CdK₂O₂ (Pbcn)
functional: DFT-r2SCAN
rms displacement of O along the a axis at 298 K: 0.134 Å
square root of the b-axis mean-square displacement of O at 298 K: 0.128 Å
u_rms of O along c at 298 K: 0.106 Å

N₃PSr₂ (Cmce)
functional: DFT-r2SCAN
specific heat c_v at 298 K: 0.438 J/g·K

ilmenite O₃SnZn, Sn 3d core electrons, reference: white tin, in space group 141
functional: DFT-r2SCAN
binding energy relative to the valence band maximum: 484.37 eV
core-level shift: -0.53 eV
initial-state contribution to the core-level shift: -2.28 eV
screening contribution to the core-level shift: 1.75 eV

AgO₁₄P₄Ru₂ (P-1)
functional: DFT-r2SCAN
average phonon frequency: 492 cm^-1
Θ_D from the first moment of the phonon DOS: 944 K
widest phononic band gap: 139 cm^-1
zero-point vibrational energy (ZPVE): 91.5 meV/atom
specific heat c_v at 298 K: 0.514 J/g·K

Ba2Mg2B2TeO10 (Cmce)
functional: DFT-r2SCAN
rms displacement of Ba along the a axis at 298 K: 0.090 Å
square root of the b-axis mean-square displacement of Ba at 298 K: 0.085 Å
u_rms of Ba along c at 298 K: 0.071 Å
rms displacement of Mg along the a axis at 298 K: 0.084 Å
square root of the b-axis mean-square displacement of Mg at 298 K: 0.071 Å
u_rms of Mg along c at 298 K: 0.091 Å

Bi(SO4)F (Pnma)
functional: DFT-r2SCAN
remark: has imaginary modes; without LO-TO splitting
top zone-centre optical mode: 1246 cm^-1

F₆Rb₂Zr (P-3m1), free carriers (electrons)
functional: r²SCAN + SOC
remark: The electrons are so heavy that they may hop rather than move in bands, which the calculation assumes
thermoelectric power (TEP) at 600 K with doping of 1e+18 per cubic centimetre: -818 μV K⁻¹
thermoelectric power (TEP) at 600 K with doping of 1e+19 per cubic centimetre: -620 μV K⁻¹
thermoelectric power (TEP) at 600 K with doping of 1e+20 per cubic centimetre: -422 μV K⁻¹
thermoelectric power (TEP) at 600 K with doping of 1e+21 per cubic centimetre: -227 μV K⁻¹

Ag4HfTe4 (I-42m)
functional: DFT-r2SCAN
NLO coefficient d_powder: 15.9 pm/V
maximum SHG coefficient d for parallel pump and harmonic polarizations: 21.8 pm/V
Miller's delta: 0.050 pm/V

SrHPO₃·H₂O (P2₁/c)
functional: r²SCAN+rVV10
average vibrational frequency of the strontium atoms: 133 cm^-1
average vibrational frequency of the hydrogen atoms: 1607 cm^-1
average vibrational frequency of the phosphorus atoms: 586 cm^-1
average vibrational frequency of the oxygen atoms: 447 cm^-1

MgPTe₃ (C2/m)
functional: r²SCAN+rVV10
remark: without LO-TO splitting
top zone-centre optical mode: 416 cm^-1

Gd2GeCl2 (P-3m1)
functional: r²SCAN+rVV10
remark: without LO-TO splitting
top zone-centre optical mode: 223 cm^-1

Sb2TeS2 (R3m)
functional: r²SCAN+rVV10
wavenumber shift per unit pressure of the highest-lying mode: 3.0 cm-1/GPa
mode Grüneisen parameter γ of the highest optical phonon: 0.39
min. Grüneisen γ (modes ≥ 50 cm-1): 0.04
B_0: 33 GPa

pyrochlore Mn₂O₇Tm₂, evaluated at temperature T = 300 K
functional: r²SCAN+U
100 × F_cubic/F_harmonic at classical thermal displacements: 13
four-phonon share of heat-carrying phonon scattering in per cent: 21
tunnelling contribution as a percentage of thermal conductivity: 13

Ca2SiSe4 (Pnma), at 600 K
functional: r²SCAN+rVV10
100 × F_cubic/F_harmonic at classical thermal displacements: 27
four-phonon share of heat-carrying phonon scattering in per cent: 18
tunnelling contribution as a percentage of thermal conductivity: 21

SrZn₅ (P6/mmm)
functional: DFT-r2SCAN
average vibrational frequency of the strontium atoms: 121 cm^-1
average vibrational frequency of the zinc atoms: 122 cm^-1

CaNiP2O7 (P-1)
functional: r²SCAN+U
remark: without LO-TO splitting
top zone-centre optical mode: 1182 cm^-1